DFT results

HSE06 hybrid DFT gives O interstitial near the amorphous HfO2/amorphous In2O3 interface (z = 6.9 Å into a-In2O3 (z = 0 at interface 1), nearest bonded atoms 2 O at q = +2 and 4 In at q = -2) (remark: one site in one model; a metastable level; the glass itself may hold the carrier; its depth differs with its charge; this method missed its lab check) a transition level above valence band of amorphous In2O3 (+2/+1) of 1.47 eV, a transition level below conduction band of amorphous In2O3 (+2/+1) of 0.57 eV, a transition level above valence band of amorphous HfO2 (+2/+1) of 1.66 eV, a transition level below conduction band of amorphous HfO2 (+2/+1) of 3.90 eV, a transition level above valence band of amorphous In2O3 (+1/0) of 1.30 eV and a transition level below conduction band of amorphous In2O3 (+1/0) of 0.74 eV.